DFT results

Task: estimate the r2SCAN+U result for GdTiSbO6 [P312].
Answer: frequency of the softest optical mode at the Brillouin-zone center 112 cm^-1